When Ti$_{3}$Pd$_{5}$ deposited on InGaP$_{2}$(001) is calculated with DFT-r2SCAN, the interfacial energy per unit area (γ$_{int}$) is 0.00 J/m^2.
We ran DFT-r2SCAN on YGa2 on InAlAs2(001) and found that its interfacial energy per unit area (γ$_{int}$) is 0.03 J/m^2.